| crystal | space group | case | functional | remark | dissociative adsorption energy of H2 with fragments on neighboring sites, relaxed and evaluated with a machine-learned potential [eV] |
|---|---|---|---|---|---|
| (031) Co2NiGe6 surface | Immm | - | PET-MAD, on structures that it relaxed and DFT didn't | on (031), next to Ge and Ni | 0.30 |
| Ti2CSb | R-3m | (0001) surface | PET-MAD, on structures that it relaxed and DFT didn't | on (0001), next to Sb and Ti | -1.02 |
| (100) Rh5IrSe8 surface | P2/m | - | PET-MAD, on structures that it relaxed and DFT didn't | on the Rh2IrSe4 side of (100), next to Ir and Rh | -0.77 |
| (311) ZrSn2 surface | Fddd | - | PET-MAD, on structures that it relaxed and DFT didn't | on (311), nearest to Sn and Zr | -0.42 |
| (001) Sc3Mn18Sn19 surface | C2/m | - | PET-MAD, on structures that it relaxed and DFT didn't | on the second side of (001), next to Mn and Sn | -0.94 |
| NaMo2O5 | C2/m | (100) surface | PET-MAD, on structures that it relaxed and DFT didn't | on (100), next to Mo, Na and O | 0.54 |
| (0001) Ti3Ga2N2 surface | P-3m1 | - | PET-MAD, on structures that it relaxed and DFT didn't | on (0001), next to Ga | -0.22 |
| (100) AgCu2O4 surface | C2/m | - | PET-MAD, on structures that it relaxed and DFT didn't | on (100), next to O | -1.94 |
| (001) YbRhGaGe surface | Pnma | - | PET-MAD, on structures that it relaxed and DFT didn't | on (001), nearest to Ga and Ge | -0.17 |
| (311) spinel MgV2O4 surface | Fd-3m | - | PET-MAD, on structures that it relaxed and DFT didn't | on (311), next to V | -1.36 |